formula & space group & case & method & result & experiment \\
\hline
silver manganese cobalt oxide (Ag2MnCoO3) & P2_12_12_1 & - & PBE+U & magnetization M 0.3 Bohr magnetons per atom & - \\
CaSeO4 & I41/a & on the lattice of CaMoO4 & PET-OMAD-S+D3(BJ) (machine-learned potential) & wavenumber of the lowest-lying optical phonon at the Brillouin zone centre (negative if imaginary) 146.9 cm-1 & - \\
La$_{2}$Be$_{3}$P$_{4}$ & P$\bar{6}$m2 & - & GGA-PBEsol & formation energy per atom -0.6 eV atom⁻¹ & - \\
TiZrHfN$_{3}$ & Imm2 & uniaxial strain ε = -0.75% along [100] & GGA-PBEsol & lattice parameter along the a axis 3.112 Å; unit-cell parameter b 4.446 Å; lattice constant c 9.426 Å; density 9.158 g/cm³; ⟨d$_{NN}$⟩ 2.182 Å; shortest N–X distance (X in the first shell) 2.169 Å & - \\
wurtzite MgSe & P63mc & - & HSEsol & calculated minimum direct energy gap 3.523 eV & MgSe (zinc blende, F-43m): band gap = 4.05 eV (300 K) \\
Ge3Si5C4 & Pm & +1.6% biaxial strain in the (100) plane, other dimensions held & r²SCAN & ⟨d$_{NN}$⟩ 1.953 Å; shortest Si–X distance (X in the first shell) 1.851 Å; longest center-to-vertex distance in the Si coordination polyhedron 2.495 Å & - \\
LiNaO$_{8}$Cl$_{2}$ & Amm2 & (100) biaxial strain, ε = +2.4% & HSE03 & calculated energy gap 7.1 eV & - \\
VGe$_{2}$ & P6$_{4}$22 & in the VSi$_{2}$ lattice & GGA-PBEsol & DOS near E$_{F}$ (about ±0.2 eV) 0.585 states/eV per atom & - \\
NbPb$_{2}$AlO$_{6}$ & Pmm2 & - & GGA-PBEsol & formation energy per atom -2.2 eV atom⁻¹ & - \\
WMoO6 & Amm2 & - & rev-vdW-DF2 & formation energy per atom -2.1 eV atom⁻¹ & - \\
AlTiY$_{2}$O$_{6}$ & P4/mmm & - & GGA-PBE & density 5.251 g/cm³; ⟨d$_{NN}$⟩ 2.027 Å; lattice parameter along the a axis 3.805 Å; lattice constant c 7.614 Å; average distance from the Y site to its 12 nearest neighbors 2.692 Å & - \\
Ba4ZrTiSn2O12 & I4/mmm & +1% biaxial strain in the (100) plane & r²SCANh & calculated minimum direct energy gap 3.479 eV & - \\